Nd2MgNi2 [P4/mbm, no. 127]
functional: DFT-r2SCAN
bulk resistivity times mean free path along the axis where the product is largest: 21.2 ×10⁻¹⁶ Ω m²

Nb2Fe3Ni [P63/mmc, no. 194]
functional: DFT-r2SCAN
magnetic moment: 0.00 Bohr magnetons per atom

Li2Sc2USe6 [C2/m, no. 12]
functional: r²SCAN shifted to the HSE06 gap
calculated absorption onset energy minus bandgap: 0.31 eV
absorption threshold for vertical transitions at α = 10 μm⁻¹: 3.38 eV
direct absorption coefficient at 589 nm: 0.00 per μm
maximum theoretical PV efficiency for a 0.5-micrometer-thick absorber (direct absorption only): 13.6 %

Sc4BBr3Cl2 [C2/m, no. 12]
functional: DFT-r2SCAN
interband contribution to ε_2 at 3 eV: 2.6
interband contribution to ε_2 at 5 eV: 2.4

lanthanum oxynitrate [Pcca, no. 54]
functional: r²SCAN+rVV10
stiffness matrix element C11: 144 GPa
stiffness matrix element C12: 52.6 GPa
stiffness matrix element C13: 46.0 GPa
stiffness matrix element C22: 66.0 GPa
stiffness matrix element C23: 51.6 GPa
stiffness matrix element C33: 144 GPa

Si2H6S [Pbcn, no. 60]
functional: r²SCAN+rVV10
energy separation between the two highest valence bands: 0.00 eV

Pt2CuAu8 [C2/m, no. 12]
functional: DFT-r2SCAN
small-sphere absorption in water over the 400–700 nm range: 21 μm²/μm³
small-sphere absorption in water over the 700–1350 nm range: 4.8 μm²/μm³

SrCaPtGa [Amm2, no. 38]
functional: DFT-r2SCAN
minimum Pt–Ga interatomic distance: 2.50 Å
minimum Ca–Pt interatomic distance: 3.05 Å
minimum Sr–Ga interatomic distance: 3.20 Å

CaMn2(P2O7)2 [P1]
functional: r²SCAN+U
stiffness matrix element C45: 3.9 GPa
stiffness matrix element C46: -2.7 GPa
stiffness matrix element C56: -3.7 GPa

V2O3 [Pbca]
functional: r²SCAN+U
V 3d orbital occupancy per atom: 3.1
occupied V 3d band centre relative to the VBM: -2.61 eV
O 2p orbital occupancy per atom: 5.0
occupied O 2p band centre relative to the VBM: -4.75 eV

Hg2SiS4 [I-42m, no. 121]
functional: r²SCAN+rVV10
conduction-band effective mass parallel to the ab plane: 0.19 m_0
electron effective mass along the c axis: 0.32 m_0

BiRhO3 [C2/m, no. 12]
functional: DFT-r2SCAN
average atomic basin volume of bismuth from Bader analysis: 18.7 Å3
average atomic basin volume of rhodium from Bader analysis: 12.1 Å3
average atomic basin volume of oxygen from Bader analysis: 11.7 Å3